## MoCr3Rh4 (No. 139)
SevenNet-l3i5 (machine-learned potential) results
remark: not the ground state
isotropic shear modulus μ (Hill approximation): 88.85 GPa
E_VRH: 236.7 GPa
elastic stiffness constant C11: 293.0 GPa
elastic stiffness constant C12: 202.7 GPa
elastic stiffness constant C13: 191.8 GPa
elastic stiffness constant C33: 366.7 GPa

## MoIr5RhGa (Pmmm)
PET-MAD-S 1.6 (machine-learned potential) results
isotropic shear modulus μ (Hill approximation): 147.9 GPa
E_VRH: 374.9 GPa
ω_max(Γ) of the simulation cell: 212.7 cm^-1
excess enthalpy over a mechanical mixture of P4/mmm MoRh6Ga and P4/mmm MoIr6Ga: -12.54 meV atom⁻¹
isotropic Poisson ratio (VRH): 0.267
polycrystalline longitudinal elastic wave velocity vl: 5.098 km s⁻¹

## Bi6Se2S4Te3 (No. 8)
PET-OMat-S+D3(BJ) (machine-learned potential) results
isotropic shear modulus μ (Hill approximation): 14.30 GPa
E_VRH: 36.53 GPa
ω_max(Γ) of the simulation cell: 219.8 cm^-1
excess enthalpy over a mechanical mixture of R-3m Bi2Se2Te and R-3m Bi2S2Te: -0.613 meV atom⁻¹
isotropic Poisson ratio (VRH): 0.277

## Zr4RuRh (No. 123)
PET-OMAD-S (machine-learned potential) results
isotropic shear modulus μ (Hill approximation): 57.43 GPa
E_VRH: 150.4 GPa
elastic stiffness constant C11: 225.6 GPa
elastic stiffness constant C12: 103.2 GPa
elastic stiffness constant C13: 88.01 GPa
elastic stiffness constant C33: 185.1 GPa